At the r²SCAN level, Sr<sub>5</sub>Cu<sub>2</sub>Zn<sub>5</sub> in C2/m, monoclinic shows a CIELAB lightness of 85, an a* value of 1, a CIELAB b* (+ yellow, − blue) of 10 and a colour coordinate C* (CIELAB) of 10.
According to r²SCAN, Ca<sub>5</sub>Ge<sub>4</sub> in C2/m, monoclinic (remark: metallic, and in good metals electrons carry most of the heat) has a B/G of 1.38, a v<sub>l</sub> of 5.04 km/s, a transverse speed of sound of 3.06 km/s, a mean sound velocity v<sub>m</sub> of 3.38 km/s, a Debye temperature (Θ<sub>D</sub>) of 341 K and a minimal lattice thermal conductivity (k<sub>min</sub>) of 0.71 W/(m K).
At the r²SCAN level, Na2US3 in C2/m shows a spin polarization P of the electric current of 100 %.
According to r²SCAN, Y<sub>2</sub>MgFe<sub>2</sub> in P4/mbm, tetragonal has an avg. Im ε<sub>inter</sub> for λ from 800 to 2500 nm of 36.
According to r²SCAN, Sc<sub>4</sub>Hf<sub>3</sub>ZrN<sub>8</sub> in R-3m, rhombohedral has a real part of the dielectric function at 633 nm of -5.2 and an imaginary dielectric function ε<sub>2</sub>(633 nm) of 0.87.
According to r2SCAN+rVV10 shifted to the HSE06 gap, Ba3Hf2S7 in Cmmm has a long-wavelength refractive index of 2.62, a high-frequency dielectric constant of 6.86, a refractive index at a wavelength of 589 nm of 2.94, a long-wavelength refractive-index anisotropy of 0.069, a birefringence value (Δn) at λ = 589 nm of 0.093 and a direct-transition absorption onset at α = 1 × 10⁴ cm⁻¹ of 2.30 eV.
At the r2SCAN+rVV10 level, La<sub>4</sub>SbAs<sub>2</sub>Te in P2/m, monoclinic shows an atomic volume of 31.7 Å^3/atom.
At the r2SCAN + SOC level, VPd<sub>9</sub>Sn<sub>2</sub> in P4/mmm, tetragonal shows a MAE/V of -0.084 MJ/m³ and a magnetic anisotropy energy (MAE) of -0.098 meV per magnetic atom.
According to r²SCAN, CdSiN<sub>2</sub> in Pna2<sub>1</sub>, orthorhombic has an effective electron mass in the b direction of 0.30 m₀, an electron mass parallel to the c-axis of 0.33 m₀ and an electron m* (∥ a) of 0.39 m₀.
At the r²SCAN level, La<sub>2</sub>MgIr<sub>4</sub>Ge<sub>3</sub> in P-4m2, tetragonal shows a volume-normalized absorption cross section of a small nanosphere in water (400–700 nm) of 14 μm²/μm³ and a volume-normalized absorption cross section of a small nanosphere in water (700–1350 nm) of 5.8 μm²/μm³.
According to r²SCAN, Sc<sub>2</sub>In<sub>3</sub>Ga<sub>3</sub> in Pmmm, orthorhombic has a Sc 3d contribution to N(E<sub>F</sub>) in states per eV per Sc atom of 0.63, an In 5s contribution to N(E<sub>F</sub>) in states per eV per In atom of 0.079, an In 5p contribution to N(E<sub>F</sub>) in states per eV per In atom of 0.23, a Ga 4s contribution to N(E<sub>F</sub>) in states per eV per Ga atom of 0.12 and a Ga 4p contribution to N(E<sub>F</sub>) in states per eV per Ga atom of 0.23.
At the r2SCAN+U shifted to the HSE06 gap level, β1-potassium hexafluorouranate(IV) shows a long-wavelength refractive index of 1.53, a high-frequency dielectric constant of 2.35, a refractive index at a wavelength of 589 nm of 1.54, a long-wavelength refractive-index anisotropy of 0.013, a birefringence value (Δn) at λ = 589 nm of 0.014 and an Abbe number (ν<sub>d</sub>) of 70. Measurements on K2UF6 (phase not stated) find a refractive index of 1.484 (at 589 nm, middle principal value).
According to r²SCAN, antifluorite diberyllium boride has a compression modulus of 148 GPa. Experimentally, it has a bulk modulus of 126 GPa (ceramic, ultrasonic velocity).
According to r²SCAN, RbLuCuS<sub>3</sub> in Cmcm, orthorhombic has a Cu–S nearest-neighbor distance of 2.28 Å, a Lu–S nearest-neighbor distance of 2.67 Å and a Rb–S nearest-neighbor distance of 3.40 Å.
According to r2SCAN+rVV10, FrAg<sub>3</sub>O<sub>2</sub> in P-3m1, trigonal has an Ag–O nearest-neighbor distance of 2.07 Å and a Fr–O nearest-neighbor distance of 3.53 Å.
According to r2SCAN+U, Cu<sub>3</sub>Co<sub>9</sub>O<sub>16</sub> in C222, orthorhombic has a mean Cu Bader volume of 10.4 Å³, a mean Co Bader volume of 7.5 Å³ and a mean O Bader volume of 10.1 Å³.
At the r²SCAN level, BaBe<sub>13</sub> in Fm-3c, cubic shows a shear modulus G of 99.2 GPa, a Young's modulus of 217 GPa, a Poisson's coefficient ν of 0.09, a crystal density of 2.82 g cm⁻³, a bulk modulus (K) of 89.0 GPa and a Ranganathan–Ostoja-Starzewski anisotropy index of 0.00.
At the r2SCAN+rVV10 level, C<sub>10</sub>H<sub>10</sub>FeN<sub>4</sub>O<sub>10</sub> in P-1, triclinic shows a valence band edge splitting ΔE<sub>v</sub> between spin channels of 1.40 eV and an opposite-spin CBM relative to the overall CBM of 0.01 eV.
At the r²SCAN level, monoclinic neodymium(III) phosphate shows a P-site V<sub>zz</sub> of -1.03 ×10²¹ V/m² and an EFG asymmetry (P) of 0.47.
At the r2SCAN+rVV10 level, BeHBr in Cmc2<sub>1</sub>, orthorhombic shows an atomic volume of 16.3 Å^3/atom.
At the r²SCAN level, ZrTiCu<sub>2</sub> in P4/mmm, tetragonal shows a magnetisation μ<sub>0M</sub> of 0.31 T and an electron spin polarisation at ε<sub>F</sub> of 7 %.
At the r²SCAN level, CuPdRhS<sub>4</sub> in Imma, orthorhombic shows a mean Cu Bader volume of 14.1 Å³, a mean Pd Bader volume of 13.8 Å³, a mean Rh Bader volume of 13.6 Å³ and a mean S Bader volume of 19.7 Å³.
According to r2SCAN+rVV10, Tl<sub>2</sub>CeBiSe<sub>4</sub> in P2/m, monoclinic has an energy separation to the next valence band of the same spin of 0.64 eV and a magnitude of the VBM offset between spin channels of 0.63 eV.
At the r2SCAN+rVV10 level, AgAuH<sub>2</sub>F<sub>8</sub> in C2/m, monoclinic shows an E<sub>form</sub> of -1.31 eV per atom.